DFT (LDA) gives In₂B₂PAs₃ [Cm, no. 8] (-1.5% biaxial strain in the (010) plane) a calculated Eg of 0.00 eV. PBEsol+DMFT gives L12 Rh₃V (+1.6% biaxial strain in the (111) plane) a maximum dynamically screened moment of a d shell in the paramagnetic state of 0.140 Bohr magnetons, a largest instantaneous d-electron local moment of 1.873 Bohr magnetons and an effective mass enhancement of 1.213. DFT-PBEsol gives Zn₄HgTe₅ [R3m, no. 160] (+2% uniaxial strain along [0001], other dimensions held) (remark: doubtful: the gap is so narrow that the bands may be inverted) a hole effective mass (harmonic mean over directions) of 0.125 m_e. DFT-r2SCAN gives Cd₄GeSiO₈ [P2/m, no. 10] (+2.4% biaxial strain in the (010) plane, other dimensions held) a CBM effective mass of 0.18 m_e. DFT-r2SCAN gives BaGeAs₂O₈ [C2/m, no. 12] (+1.6% biaxial strain in the (001) plane, other dimensions held) a median optical excitation energy of 10.58 eV, a strain energy per atom of 4.196 meV/atom and an average in-plane stress (tensile positive) of 3.357 GPa. DFT-PBEsol gives MnCaPH [P6₃mc, no. 186] (remark: not the ground state) an electronic DOS in a window of about ±0.2 eV centered on the Fermi energy of 0.502 states/eV per atom, a spin polarisation in the vicinity of the Fermi level of 5.60 % and a maximum local spin moment of 3.136 Bohr magnetons. DFT-PBEsol gives Al₅PtCo₂Rh₂ [C2/m, no. 12] a mass per unit volume of 8.541 g cm⁻³, an average distance from each atom to its closest neighbor of 2.506 Å, a cell length a of 13.02 Å, a b of 4.050 Å, a c of 5.113 Å and a β angle of the conventional unit cell of 109.4 degrees. DD-RSH-CAM gives C₈H₁₆N₂O₈S₂ [P1̄, no. 2] (at 4 GPa) a calculated minimum vertical band gap of 6.423 eV.